{"formula": "amorphous In-Ga-Zn oxide (In:Ga:Zn = 2:3:1)", "case": "O atom (bonded to 2 In and 1 Ga; 3.23 Å from the defect) at an O vacancy (charge +2; the missing O was bonded to 2 In and 2 Ga; nearest metals Ga at 2.1 Å, In at 2.3 Å, Ga at 2.4 Å, In at 2.7 Å and Ga at 3.3 Å)", "xc": "LAK on r2SCAN geometries", "remark": "such values missed their lab check; a learned potential made the glass", "¹⁷O quadrupole coupling C_Q (eQV_zz/h) [MHz]": 3.46}
{"formula": "Mo(CH2CHCHCH2)3* → Mo(CH2CHCHCH2)2(CH2CHCHCH)* + H* on Mo(110) precovered with 9.1 NH/nm²", "case": "1.75 nm² cell", "xc": "harmonic transition-state theory on RPBE//rev-vdW-DF2", "remark": "the layer has a lower arrangement that the search missed; the barrier may be too low, as DFT didn't follow the whole path; any barrier to entering the layer is left out; may be too fast, as any rise to the separated fragments isn't counted", "log10(reaction probability per collision from the gas) at 300 °C, site blocking by the layer ignored": -19.7}
{"formula": "S-for-N substitution at a dangling-bond N back-bonded to two Si, near the Si3N4/GaN interface on the polar faces", "case": "2.5 Å into the amorphous Si3N4 from interface 2, the N face, (000-1), of GaN against Si3N4", "xc": "HSE06", "remark": "one site in one model", "integrated spin density in charge state -2 [μB]": 0.00, "d(S–Si), shortest bond of the S atom, q = -2 [Å]": 2.088, "IAO-based partial atomic charge on S at total charge -2 [e]": -0.42}
{"formula": "gaseous MgH(NH2)", "case": "name: amidohydridomagnesium", "xc": "G0W0@ωB97X-D3(BJ)//ωB97X-D3(BJ)", "remark": "not checked against measurements", "binding energy of the occupied level numbered 2 from the HOMO, degenerate sets counted once [eV]": 10.4, "binding energy of the occupied level numbered 3 from the HOMO, degenerate sets counted once [eV]": 12.7, "binding energy of the occupied level numbered 4 from the HOMO, degenerate sets counted once [eV]": 15.3, "binding energy of the occupied level numbered 5 from the HOMO, degenerate sets counted once [eV]": 25.1}
{"formula": "amorphous In-Zn oxide (In:Zn = 2:1)", "case": "O atom (bonded to 1 In and 3 Zn at 1.92 to 2.18 Å), defect-free, quenched sample 4", "xc": "LAK on r2SCAN geometries", "remark": "such values missed their lab check; a learned potential made the glass; the sign means little, as η is near 1", "¹⁷O quadrupole coupling C_Q (eQV_zz/h) [MHz]": -2.29}
{"formula": "reaction 2 NiCp2(g) + 3 AlI3(g) + 13/2 H2(g) → Ni2Al3(s) + 4 CpH(g) + 9 HI(g)", "xc": "RPBE//rev-vdW-DF2", "remark": "this method missed its lab check, putting depositions too far uphill", "reaction energy (electronic) [eV]": 3.15, "Gibbs free energy of reaction at 200 °C and 1 bar partial pressure of each gas [eV]": 2.06, "Gibbs free energy of reaction at 300 °C and 1 bar partial pressure of each gas [eV]": 1.82, "Gibbs free energy of reaction at 400 °C and 1 bar partial pressure of each gas [eV]": 1.59}
{"formula": "HfI4* → HfI3* + I* on Hf/N-terminated HfN(100)", "xc": "harmonic transition-state theory on RPBE//rev-vdW-DF2", "log10 kf(200 °C) in s⁻¹": 6.1, "log10 kf(300 °C) in s⁻¹": 7.3, "log10 kf(400 °C) in s⁻¹": 8.1, "log10 of the reverse rate coefficient in s⁻¹ per surface site at 300 °C, for unit coverages of the reacting species": 8.0, "log10 of the reaction probability per gas-surface collision at 300 °C": 0.0}
{"formula": "pristine anatase TiO2(101)", "case": "surface O atom (bonded to O and 2 Ti; 1.8 Å below the adsorbate-free surface's top heavy atom; one of 2 alike) beside reacted XeF2 (split into Xe (with no bond to the surface) and 2 × F (on Ti)), coverage 0.86 per nm²", "xc": "r2SCAN ΔSCF on r2SCAN+rVV10 geometries", "remark": "its lab check passed, but had no case like this; other products may be lower", "initial-state part of BE(O 1s) − BE(substrate O 1s) [eV]": 1.68}
{"formula": "a-In-Ga-O (cation ratio In:Ga = 3:1)", "case": "In atom (bonded to 5 O; to 6 O without the defect; 3.38 Å from the defect) at interstitial H (charge -1; as H on metal; nearest metals In at 1.7 Å, In at 2.0 Å, In at 3.0 Å, In at 3.3 Å and In at 3.4 Å)", "xc": "r2SCAN", "remark": "such values missed their lab check, which had only other elements; a learned potential made the glass; usually not the lowest form at this charge", "¹¹⁵In NMR quadrupolar coupling parameter C_Q [MHz]": 270, "EFG asymmetry parameter η": 0.23}
{"formula": "diamond-cubic germanium", "sg": "#227", "case": "substitutional vanadium, at the measured lattice, charge -1, spin 1, about Td symmetry, nucleus: Ge with 3 Ge at 2.44 Å and 1 V at 2.47 Å, 2.47 Å from the atom with the most spin, mean of 4 alike", "xc": "HSE06", "spin-up minus spin-down electron count in the atom's Voronoi cell [electrons]": -0.041, "l = 0 projected spin population in the atom's PAW sphere [electrons]": -0.015, "integrated p spin density inside the atomic PAW sphere [electrons]": -0.036, "d-projected spin magnetization within the atom's PAW sphere [electrons]": 0.008}
{"formula": "alpha-quartz SiO2", "sg": "P3221", "case": "F on O's site next to a vacancy of O, net spin 0 μB at charge +3 and 1 μB at charge +2, in a metastable form at charge +3", "xc": "DD-r2SCAN", "remark": "one charge is never the lowest (negative U); the pair isn't bound at some charges; an unsure charge correction; other motions may carry the capture; the carrier changes its orbital on the way; one vibration describes it poorly; such barriers missed their lab check, and real ones can be far lower", "Marcus barrier for electron capture in charge state +3 [eV]": 2.08}
{"formula": "ordered Hf0.5Zr0.5O2", "sg": "#7", "case": "aluminum–lanthanum defect pair (AlZr–LaZr), polar orthorhombic phase, Hf and Zr in alternate (001) planes, charge -1, spin 1/2, about C1 symmetry, nucleus: O with 1 Al at 1.87 Å, 1 O at 2.09 Å, 1 Hf at 2.12 Å and 1 La at 2.46 Å, 2.09 Å from the atom with the most spin", "xc": "r2SCAN on HSE06 geometries", "remark": "this charge is never the stable one; in a test radical the isotropic part was over 25% off the all-electron value", "isotropic ¹⁷O HFCC [MHz]": -90.7, "¹⁷O dipolar hyperfine coupling T (A∥ = a_iso + 2T) [MHz]": -70.4}